First-principles data

Crystal & Symmetry & Case & Method & Remark & Result \\
\hline
4H-SiC & - & O–Si complex (Oᵢ–Si_C), 4H polytype, charge -1, spin 1/2, on the hexagonal site of C, about Cs symmetry, nucleus: C with 4 Si at 1.88 to 1.89 Å, 3.22 Å from the atom with the most spin & DD-PBE0 on HSE06 geometries & this charge is never the stable one & A_iso(¹³C) 29.5 MHz; ¹³C anisotropic hyperfine parameter b (A∥ = a + 2b) 4.18 MHz; ∫(ρ↑ − ρ↓) dV over the atom's Voronoi cell 0.047 electrons \\
C & Fd-3m & Ir on C's site, charge 0, spin 1/2, about C3v symmetry, nucleus: C with 4 C at 1.50 to 1.56 Å and 1 Ir at 2.50 Å, 2.5 Å from the atom with the most spin, mean of 3 alike & hybrid DFT (HSE06) & - & A_iso(¹³C) -15.7 MHz; ¹³C anisotropic hyperfine parameter b (A∥ = a + 2b) 0.72 MHz; ∫(ρ↑ − ρ↓) dV over the atom's Voronoi cell 0.002 electrons; net s-electron spin within the atom's projector augmented-wave sphere -0.002 electrons; net p-electron spin within the atom's projector augmented-wave sphere -0.010 electrons \\